Nb3Ga2 (P4/mbm) was studied in r²SCAN, where its −ΔE_rxn for H2 uptake equals 0.25 eV per molecule and its gravimetric H2 uptake in the first step equals 0.96 %. Within r²SCAN, rock salt scandium monoarsenide (No. 225) is found to have a −ΔE_rxn for H2 uptake of 0.00 eV per molecule and a gravimetric H2 uptake in the first step of 0.00 %. La4Ni2Ru (No. 122) was studied in r²SCAN (remark: the crystal is unstable), where its −ΔE_rxn for H2 uptake equals 2.25 eV per molecule.